Simulation summary

PET-OMat-S (machine-learned potential) run on Al3NPAs [P3m1] (remark: without LO-TO splitting) finished: maximum zone-center phonon frequency (no LO-TO splitting) = 657 cm-1
LDA run on HgZnO2 [R3m] finished: frequency of the lowest Γ-point optical mode (negative values denote imaginary frequencies) = 26.34 cm-1